DFT results

1. Pt in the symmetric tilt Σ3(112)/[1-10] GB of fcc Cu, substituting for Cu in the grain-boundary plane, one solute per 0.63 nm² of GB area: r2SCAN meta-GGA (remark: this method missed its lab check) segregation energy ΔE_seg from a bulk Cu substitutional site (negative if bound) 0.05 eV
2. Ga at the coincidence heterointerface formed by Ta-terminated trigonal Ta2N(0001) and Cu(111), one impurity atom per 0.72 nm², near-coincidence match of 13:9 surface cells, in-plane rotation 13.9°, misfit accommodated by straining Ta2N -1.2% and -1.2%: r2SCAN meta-GGA (remark: not checked against measurements; an idealized interface, with no sites tried inside the Ta2N) impurity segregation energy from substitutional solution in bulk copper, energetically most favourable site (negative if bound) -0.16 eV
3. P at the coherent Cu(111)/bilayer h-BN interface, substitutional at the most loosely packed Cu site, 0.66 nm² per solute, 1:1 supercell matching, rotation 0°, in-plane strain in BN of 0.7% and 0.7%: r2SCAN+rVV10 (remark: not checked against measurements; an idealized interface, with no sites tried inside the BN) segregation energy ΔE_seg from a bulk Cu substitutional site (negative if bound) -1.03 eV
4. Re impurity at the coincidence interface of (111)-oriented Cu and (0001)-oriented Ru, substitution at the most compressed Cu site, one solute atom every 0.72 nm², surface cells coinciding 13:12, rotation angle 16.1°, Ru strained -2.7%/-2.7%: r2SCAN meta-GGA (remark: not checked against measurements; an idealized interface, with no sites tried inside the Ru) segregation energy ΔE_seg from a bulk Cu substitutional site (negative if bound) -0.08 eV
5. Sc at the coincidence interface of Cu(111) with N-terminated TiN(111), substituting on the most compressed Cu site, one solute atom per 0.66 nm², matched at 4:3 surface cells, rotated by 30°, TiN strained by -2.4% and -2.4%: r2SCAN meta-GGA (remark: not checked against measurements; an idealized interface, with no sites tried inside the TiN; the two sides sheared, so it depends on the coverage) segregation energy ΔE_seg from a bulk Cu substitutional site (negative if bound) -0.16 eV
6. Pt at the coincidence interface of Cu(111) with Si-terminated 3C-SiC(111), substituting on the most compressed Cu site, one solute atom per 0.72 nm², matched at 13:9 surface cells, rotated by 13.9°, SiC strained by -1.4% and -1.4%: r2SCAN meta-GGA (remark: not checked against measurements; an idealized interface, with no sites tried inside the SiC) segregation energy ΔE_seg from a bulk Cu substitutional site (negative if bound) -0.02 eV